Calculated properties

| compound | space group | method | remark | formation energy referenced to the R3 phases of ScZn$_{2}$SbO$_{6}$ and ScZn$_{2}$SbS$_{6}$ [meV/atom] |
|---|---|---|---|---|
| ScZn$_{2}$SbS$_{5}$O | #1 | r²SCAN+rVV10 | - | 24.20 |
| ScZn$_{2}$SbS$_{3}$O$_{3}$ | #1 | SCAN+rVV10 | doubtful: it includes the strain energy of another functional's geometry | 69.53 |